Calculated properties

Calculations on polar orthorhombic (Pca21) ZrO2 with Ca on 3.12% of the cation sites and compensating vacancies on 1.56% of the O sites ((111) film at -2% biaxial strain, one quasi-random Zr31CaO63 cell, uniform polarization reversal with the polar and spacer layers swapping roles) with HSE06 on r2SCAN+rVV10 geometries yield a calculated bandgap (at the transition state) of 5.17 eV.